{"formula": "β-Si₃N₄", "sg": "No. 176", "case": "-2.25% equibiaxial strain in (101̄0), other strain components zero", "experimental value": "unstrained Si3N4 (amorphous): band gap 5.0 eV (stoichiometric)", "xc": "PBEsol", "computed energy gap [eV]": 4.48}